DFT results

- SnS-type SnTe monolayer, uniform polarization reversal at fixed lattice: HSE06 on r2SCAN+rVV10 geometries (remark: not checked against measurements; not at this method's own saddle) energy barrier for polarization reversal 12.06 meV per 4-atom cell